Calculated properties

## Sm-type Li, uniaxially strained by +2% along [0001], zero transverse strain
MEAM (force field) results
lowest optical phonon at the zone centre (negative if imaginary): 98.89 cm⁻¹

## tetragonal ordered MgSe0.25Te0.75 (P-4m2)
GGA-PBE results
lowest optical phonon at the zone centre (negative if imaginary): 47.53 cm⁻¹

## tetragonal Sc2PBr (P4/mmm), pressure: 8 GPa
GGA-PBEsol results
lowest optical phonon at the zone centre (negative if imaginary): 111.6 cm⁻¹

## cubic CeB6 (Pm-3m), uniaxially strained by +1% along [111], zero transverse strain
GGA-PBE results
lowest optical phonon at the zone centre (negative if imaginary): 161.6 cm⁻¹

## rhombohedral SrFe2ZrO6 (R32)
PET-OMat-S (machine-learned potential) results
lowest optical phonon at the zone centre (negative if imaginary): -231.8 cm⁻¹

## ScPb2TaSe6 (Fm-3m)
GGA-PBE results
lowest optical phonon at the zone centre (negative if imaginary): -116.8 cm⁻¹

## In3AlO6 (R3)
MACE-MPA-0 (machine-learned potential) results
lowest optical phonon at the zone centre (negative if imaginary): 127.7 cm⁻¹

## α-TiNBr, +1.5% equibiaxial strain in (001)
PBE+D3(BJ) results
lowest optical phonon at the zone centre (negative if imaginary): 69.72 cm⁻¹

## La2Pd2Cd (P4/mbm)
PET-MAD-S 1.6 (machine-learned potential) results
lowest optical phonon at the zone centre (negative if imaginary): 42.08 cm⁻¹

## trigonal ordered Mg0.5Zn0.5O (P3m1), +1% equibiaxial strain in (0001)
PET-OMat-S (machine-learned potential) results
lowest optical phonon at the zone centre (negative if imaginary): 135.3 cm⁻¹

## CsCl-type RbBr (Pm-3m), uniaxial [110] strain of +1.5%
GGA-PBEsol results
lowest optical phonon at the zone centre (negative if imaginary): 68.23 cm⁻¹

## trigonal PtS2 (P-3m1), (0001) in-plane biaxial strain of +2%, no out-of-plane cell relaxation
PBE+D3(BJ) results
lowest optical phonon at the zone centre (negative if imaginary): 284.0 cm⁻¹